First-principles data

At the r²SCAN+rVV10 with HSE06 band edges level, hexagonal LiPd(10-10)/monoclinic MgMoO₄(110) (remark: this method failed a lab check: a barrier's change between two metals on one substrate) shows an electron barrier height of 0.778 eV and a hole barrier height of 4.34 eV.
According to r²SCAN+rVV10 with HSE06 band edges, W(110)/BaO(110) has an electron barrier height of 0.0530 eV.
According to r²SCAN with HSE06 band edges, Gd/GaP(100) (remark: this method failed a lab check: a barrier's change between two contacts on one III–V crystal; this method failed a lab check: a barrier's change between two nitrides or other such compounds on Si or Ge; 4f levels left out) has an electron barrier height of 0.858 eV and a hole barrier height of 1.38 eV.
According to r²SCAN+rVV10 with HSE06 band edges, cubic AuZn(111)/orthorhombic InS(010) (remark: this method failed a lab check: a barrier's change between two metals on one substrate) has an electron barrier height of 1.27 eV and a hole barrier height of 0.623 eV.
At the r²SCAN+rVV10 with HSE06 band edges level, Im-3m V(110) on Pnma LaYO3(100) (remark: this method failed a lab check: a barrier's change between two metals on one substrate) shows an electron barrier height of 1.81 eV and a hole barrier height of 4.54 eV.
According to r²SCAN+rVV10 with HSE06 band edges, hexagonal Sm(0001)/monoclinic HgCdO₂(100) (remark: this method failed a lab check: a barrier's change between two metals on one substrate; 4f levels left out) has an electron barrier height of -0.0169 eV and a hole barrier height of 1.87 eV.
At the r²SCAN with HSE06 band edges level, Os/ZnSe(001) (remark: this method failed a lab check: a barrier's change between two contacts on one III–V crystal; this method failed a lab check: a barrier's change between two nitrides or other such compounds on Si or Ge) shows an electron barrier height of 1.64 eV and a hole barrier height of 0.646 eV.
According to r²SCAN with HSE06 band edges, Rh/InGaAs₂(110) (remark: this method failed a lab check: a barrier's change between two contacts on one III–V crystal; this method failed a lab check: a barrier's change between two nitrides or other such compounds on Si or Ge) has an electron barrier height of 0.00177 eV and a hole barrier height of 0.517 eV.
According to r²SCAN+rVV10 with HSE06 band edges, monolayer SnO on Fe(110) (remark: this method failed a lab check: a barrier's change between two contacts, against spectra) has an electron barrier height of 1.63 eV and a hole barrier height of 2.36 eV.
According to r²SCAN+rVV10 with HSE06 band edges, hexagonal TiB₂(0001)/cubic Cs₂GeF₆(111) (remark: this method failed a lab check: a barrier's change between two metals on one substrate) has an electron barrier height of 0.659 eV and a hole barrier height of 8.13 eV.
At the r²SCAN+rVV10 with HSE06 band edges level, cubic TiN(100)/orthorhombic KO(010) (remark: this method failed a lab check: a barrier's change between two metals on one substrate) shows an electron barrier height of 1.01 eV and a hole barrier height of 3.23 eV.
According to r²SCAN+rVV10 with HSE06 band edges, Cu₃Au(111)/SrF₂(111) has an electron barrier height of 3.68 eV.
At the r²SCAN with HSE06 band edges level, PdGe on InAlP2(110) (remark: this method failed a lab check: a barrier's change between two contacts on one III–V crystal; this method failed a lab check: a barrier's change between two nitrides or other such compounds on Si or Ge) shows an electron barrier height of 1.23 eV and a hole barrier height of 1.00 eV.
At the r²SCAN+rVV10 with HSE06 band edges level, cubic ScPt₃(110)/cubic CdS(110) (remark: this method failed a lab check: a barrier's change between two metals on one substrate) shows an electron barrier height of 0.193 eV and a hole barrier height of 1.92 eV.
At the r²SCAN+rVV10 with HSE06 band edges level, Fm-3m Ag(110) on Fm-3m ZrO2(110) (remark: this method failed a lab check: a barrier's change between two metals on one substrate) shows an electron barrier height of 1.70 eV and a hole barrier height of 3.30 eV.
At the r²SCAN+rVV10 with HSE06 band edges level, hexagonal Mg(10-11)/cubic La₂O₃(110) (remark: this method failed a lab check: a barrier's change between two metals on one substrate) shows an electron barrier height of 1.21 eV and a hole barrier height of 3.70 eV.
According to r²SCAN with hybrid band edges, Al₀.₈Sr₀.₂O₁.₄ deposited on 4H-SiC (remark: a learned potential made the glass; this method failed a lab check: barrier for electrons) has a ΔEc (barrier for electrons) of 0.903 eV.
In the lab, Ag on TiO2 shows a Schottky barrier for electrons of 0.9 eV (approximate, junction annealed in air at 250 C, I-V). At the r²SCAN+rVV10 with HSE06 band edges level, Ag(111)/anatase-structured TiO₂(101) shows an electron barrier height of 0.201 eV.
At the r²SCAN with HSE06 band edges level, Os on GaAs(001) (remark: this method failed a lab check: a barrier's change between two contacts on one III–V crystal; this method failed a lab check: a barrier's change between two nitrides or other such compounds on Si or Ge) shows an electron barrier height of 0.484 eV and a hole barrier height of 0.741 eV.
In experiments on HfSi on Si, the Schottky barrier for electrons is 0.53 eV (n-type, highest reported value). According to r²SCAN with HSE06 band edges, HfSi/Si(100) (remark: this method failed a lab check: a barrier's change on adding atoms) has an electron barrier height of 0.419 eV and a hole barrier height of 0.700 eV.
At the r²SCAN+rVV10 with HSE06 band edges level, hexagonal Ti(10-10)/cubic SrS(100) (remark: this method failed a lab check: a barrier's change between two metals on one substrate) shows an electron barrier height of 0.0770 eV and a hole barrier height of 3.34 eV.
According to r²SCAN with HSE06 band edges, Pt2Si on InGaP2(110) (remark: this method failed a lab check: a barrier's change between two contacts on one III–V crystal; this method failed a lab check: a barrier's change between two nitrides or other such compounds on Si or Ge) has an electron barrier height of 0.955 eV and a hole barrier height of 0.778 eV.
At the r²SCAN with HSE06 band edges level, Cd/GaP(100) (remark: this method failed a lab check: a barrier's change between two contacts on one III–V crystal; this method failed a lab check: a barrier's change between two nitrides or other such compounds on Si or Ge) shows an electron barrier height of 1.49 eV and a hole barrier height of 0.745 eV.
At the r²SCAN+rVV10 with HSE06 band edges level, tetragonal TiAlN₂(001) [rock salt (100)]/monoclinic Y₂GeO₅(10-1) (remark: this method failed a lab check: a barrier's change between two metals on one substrate) shows an electron barrier height of 0.520 eV and a hole barrier height of 5.34 eV.